Computed values

1. NaLiTeO4 (space group I-4): evGW0@r²SCAN calculated band gap 6.81 eV